DFT results

[HSE06@PBE] GeZr2O6 (space group C222): calculated E_g^dir = 6.281 eV
[PBE0@PBE] diindium trioxide (space group No. 60), +1.5% biaxial strain in the (001) plane, other dimensions held: calculated E_g^dir = 2.925 eV [lab value: unstrained In2O3 (cubic, Ia-3): band gap 2.8 eV]
[rSCAN] 2H-carborundum (space group No. 186): calculated E_g^dir = 4.452 eV [lab value: SiC (cubic, F-43m): smallest direct gap 6.0 eV (300 K)]
[HSE06@PBE] iridarsenite (iridium diarsenide) (space group No. 14): calculated E_g^dir = 1.549 eV